crystal, system, method, remark, number of contacts per unit area between film N and electrode Mo atoms [per nm²], shortest N(film)–Mo(electrode) distance [angstrom], "avg. contact length, film N to electrode Mo [angstrom]", number of contacts per unit area between film Al and electrode Mo atoms [per nm²], shortest Al(film)–Mo(electrode) distance [angstrom], "avg. contact length, film Al to electrode Mo [angstrom]"
shorted MIM capacitor with a wurtzite Al0.67Sc0.33N(0001) dielectric and Mo(110) electrodes, "8 cation planes thick, ordered alloy with zigzag chains of the rarer cation, bcc Mo strained to fit the film, abrupt single-domain model, with 1 N removed and 1 O added for each outermost cation at its top interface, polarized away from the top interface, at the interface that the polarization points toward", r2SCAN+rVV10, not checked against measurements, 1.2, 2.62, 2.62, 19.3, 2.74, 2.99